Computed values

Formula, System, Theory, Remark, Volume per cation site (at the transition state) [Å³], Theoretical band gap (at the transition state) [eV]
"Pca21-phase ZrO2 with V on 12.5% and vacancies on 3.12% of the cation sites, the vacancies compensating the dopant charge", "0 GPa, one Zr27V4O64 quasirandom supercell, spatially uniform +P to −P switching, tetragonal pathway", r2SCAN+rVV10, the tetragonal structure is distorted, 33.69, 1.99